Simulation summary

HSE06 + Boltzmann transport with a constant relaxation time gives MgAgSb (F-43m) (r2SCAN structure) (remark: the same calculation in r2SCAN missed its lab check on Hall coefficients for a constant mean free path; without dispersion, so weakly bound layers or chains may lie too far apart; the mean Hall coefficient's sign depends on the scattering that is assumed) a low-field Hall coefficient R_0 at T = 295 K of -4.03 ×10⁻¹⁰ m³/C.